SnGeSi [P-3m1], +1.5% biaxial strain in the (0001) plane by DFT-LDA -> near-Fermi-level density of states (DOS, window half-width ≈ 0.2 eV) 0.050 states/eV per atom
tetragonal SrCa2Cu [#99], in the unit cell of SrCa2Au by DFT (PBEsol) -> near-Fermi-level density of states (DOS, window half-width ≈ 0.2 eV) 0.951 states/eV per atom, average band velocity magnitude at E_F 3.243 10⁵ m/s, Drude ħω_p (rms average over x, y and z) 3.432 eV, ab-plane unscreened plasma frequency 3.301 eV, ħω_p,c 3.679 eV, orientationally averaged ρλ figure of merit 19.45 10⁻¹⁶ Ω m²
IrPt2Al2 [P-3m1], at 20 GPa by WC -> near-Fermi-level density of states (DOS, window half-width ≈ 0.2 eV) 0.215 states/eV per atom
cubic Ti3W [#223] by HSEsol+SOC -> near-Fermi-level density of states (DOS, window half-width ≈ 0.2 eV) 1.478 states/eV per atom
orthorhombic AlMo5 [#65] by hybrid DFT (HSE06) -> near-Fermi-level density of states (DOS, window half-width ≈ 0.2 eV) 0.415 states/eV per atom, G_H 109.9 GPa, isotropic Young's modulus in the Voigt–Reuss–Hill (VRH) scheme 286.8 GPa, Poisson's ratio ν_H in the Hill approximation 0.305, polycrystalline longitudinal sound velocity 6.533 km s⁻¹, speed of sound (shear waves, polycrystal) 3.460 km s⁻¹
hexagonal YIrP [#189] by r2SCAN+SOC -> near-Fermi-level density of states (DOS, window half-width ≈ 0.2 eV) 0.396 states/eV per atom
rhombohedral CuSnAsSb [#160] by DFT (r2SCAN) -> near-Fermi-level density of states (DOS, window half-width ≈ 0.2 eV) 0.451 states/eV per atom, average band velocity magnitude at E_F 5.410 10⁵ m/s
3R-tantalum disulphide by rev-vdW-DF2 -> near-Fermi-level density of states (DOS, window half-width ≈ 0.2 eV) 0.771 states/eV per atom, average band velocity magnitude at E_F 2.643 10⁵ m/s
tetragonal YZrTe [#129], in the unit cell of ScZrTe by DFT (r2SCAN) -> near-Fermi-level density of states (DOS, window half-width ≈ 0.2 eV) 0.499 states/eV per atom, Drude ħω_p (rms average over x, y and z) 3.867 eV, ab-plane unscreened plasma frequency 4.349 eV, ħω_p,c 2.654 eV, orientationally averaged ρλ figure of merit 17.18 10⁻¹⁶ Ω m², in-plane ρλ product 14.55 10⁻¹⁶ Ω m²
Ca3Al4Zn2 [P-62m] by DFT (r2SCAN) (remark: doubtful) -> near-Fermi-level density of states (DOS, window half-width ≈ 0.2 eV) 0.426 states/eV per atom
hexagonal ScC2 [#191], in the unit cell of ScB2 by hybrid DFT (HSE06) -> near-Fermi-level density of states (DOS, window half-width ≈ 0.2 eV) 0.395 states/eV per atom, average band velocity magnitude at E_F 7.262 10⁵ m/s
hexagonal Ti2NbMoN4 [#187] by DFT (PBEsol) -> near-Fermi-level density of states (DOS, window half-width ≈ 0.2 eV) 0.640 states/eV per atom, G_H 196.1 GPa, isotropic Young's modulus in the Voigt–Reuss–Hill (VRH) scheme 488.2 GPa, elastic stiffness coefficient c11 538.5 GPa, elastic stiffness coefficient c12 205.1 GPa, elastic stiffness coefficient c13 171.3 GPa
cubic TiMo [#227] by DFT (r2SCAN) -> near-Fermi-level density of states (DOS, window half-width ≈ 0.2 eV) 1.523 states/eV per atom, average band velocity magnitude at E_F 3.959 10⁵ m/s, Drude ħω_p (rms average over x, y and z) 6.908 eV, orientationally averaged ρλ figure of merit 4.635 10⁻¹⁶ Ω m²
L12 Ni3In, uniaxial strain ∥ [110]: -1% by DFT (r2SCAN) -> near-Fermi-level density of states (DOS, window half-width ≈ 0.2 eV) 0.689 states/eV per atom, average band velocity magnitude at E_F 2.963 10⁵ m/s, degree of spin polarisation around E_F -64.17 %, largest local magnetic moment (spin contribution) 0.359 μ_B, energy relative to the unstrained structure 0.834 meV atom⁻¹, uniaxial normal stress (compression negative) -2.172 GPa
rhombohedral ordered Sn0.4Ge0.2Si0.4 [#166], ε_biax = +0.8% in the (0001) plane by DFT-LDA -> near-Fermi-level density of states (DOS, window half-width ≈ 0.2 eV) 0.132 states/eV per atom, energy relative to the unstrained structure 1.337 meV atom⁻¹, ⟨σ_∥⟩ (tension positive) 0.999 GPa
cubic FeRhCoSi [#216], uniaxial strain ∥ [001]: +2% by DFT (r2SCAN) -> near-Fermi-level density of states (DOS, window half-width ≈ 0.2 eV) 0.614 states/eV per atom, average band velocity magnitude at E_F 3.712 10⁵ m/s, degree of spin polarisation around E_F -49.08 %, largest local magnetic moment (spin contribution) 3.263 μ_B, energy relative to the unstrained structure 1.592 meV atom⁻¹, uniaxial normal stress (compression negative) 2.294 GPa